First-principles data

Fe3GaAl2(102) surface (P4/mmm) | r2SCAN | electron work function 4.4 eV
Al5TaN6 (C2/m), u: 3.1, double counting: following, bands: r2scan, kelvin: 600 | r2SCAN+DMFT at 600 K with U = 3.1 eV | minimum of the magnetic-ion character at the VBM and at the CBM (DMFT, 0 if gapless or if the gap is set by a wide band) 0.00 %
Ag2MgSnS4 (P-42m) | AFQMC on cohesion (with the RPA's size correction) | AFQMC atomization energy per atom 3.517 eV atom⁻¹ | correlation share of E_coh 42 %
Y2NpS3 (P-3m1) | r2SCAN | formation energy -2.2 eV atom⁻¹
YHf2N (Cmmm) | r2SCAN | net magnetic moment μ 0.0 μ_B/atom
CaAl2O4(010) surface (P2_1/m) | r2SCAN | VBM depth below vacuum 5.6 eV
Dy4HgS2 (Cmcm) | r2SCAN | formation energy -1.5 eV atom⁻¹
V3MoO6 (R3) | r2SCAN+U | bulk elastic modulus 216 GPa
GeMoO4 (I4_1md) | r2SCAN+U | highest magnetic moment on any atom 1.13 μB | saturation magnetisation μ_0M_s 0.37 T | magnetic energy difference ΔE = E_other − E_FM (lowest-energy other order) 11 meV per magnetic atom
cubic K2Sn2O3(211) surface | r2SCAN+rVV10 | surface energy 0.7 J/m²
Hf2Zr2O (P-3) | r2SCAN | formation energy -1.2 eV atom⁻¹
LuY(PO4)2 (I-4m2) | r2SCAN | computed band gap 6.8 eV